First-principles data

Crystal	System	Theory	Remark	Quadrupole coupling C_Q of ¹¹⁵In [MHz]
amorphous InGaZnO4	In atom (bonded to 5 O at 2.00 to 2.25 Å), defect-free, quenched sample 7	HSE06 on r²SCAN geometries	such values missed their lab check, which had only other elements; a learned potential made the glass; the sign means little, as η is near 1	-154